Q: What does r2SCAN with half a core hole give for an O atom (neighbours Ga at 1.82 Å (which has 4 O), In at 2.13 Å (5 O), In at 2.22 Å (5 O)) in a-InGaZnO4 (low density, 4.75 g/cc) (sample 2, generated by quenching, no defect introduced, smeared by 1 eV, energy axis anchored to the peak position measured for ZnO) (remark: such values missed their lab check; a learned potential made the glass)?
A: The onset of the O K-edge absorption (where the cross-section reaches 0.25 Mb) is 531.52 eV, the centroid of the O K-edge absorption (over 528 to 548 eV) is 538.56 eV, the peak energy of the O K-edge absorption (1st of 2 peaks) is 533.4 eV and the peak energy of the O K-edge absorption (2nd of 2 peaks) is 537.8 eV.